Simulation summary

1. YCuSnS3 in P21/m: DFT-PBEsol (remark: without LO-TO splitting) highest zone-center phonon 302 cm-1
2. Lu2ZnSb in Amm2: DFT-PBEsol bulk modulus 78 GPa
3. Cd4HgSeTe4 in I-4, +1.2% uniaxial strain parallel to [110]: PET-MAD-S 1.6 (machine-learned potential) energy relative to the unstrained cell 0.500 meV/atom, uniaxial stress, positive in tension 0.372 GPa
4. Ti6SeO5 in P-62m, +1% biaxial strain in the (10-10) plane: DFT-PBEsol (remark: without LO-TO splitting) highest zone-center phonon 471 cm-1
5. HgAl4As4S in R3m, at the lattice parameters of HgGa4As4S: DFT-PBEsol (remark: without LO-TO splitting) highest zone-center phonon 453 cm-1
6. WSeTe in C2/m, biaxial ε_∥ = -3%, (100) plane: HSE06+D3(BJ) volume 21.1 Å³/atom
7. VFe4 in I4/mmm: PET-OMat-S (machine-learned potential) volume 11.8 Å³/atom
8. MgB2Se4 in I4/m: DFT-HSE06 theoretical band gap 2.18 eV
9. SnNI in P4/nmm: LDA+U density of states within about 0.2 eV of the Fermi level 0.605 states/eV per atom
10. InSnO3 in P-31m: r²SCAN+D3(BJ) theoretical smallest direct gap 1.779 eV
11. LuH2S2Cl in P21/m: DFT-HSE06 volume 18.8 Å³/atom
12. MgTiIrAl in F-43m, biaxial ε_∥ = +1.6%, (001) plane: TASK theoretical smallest direct gap 1.779 eV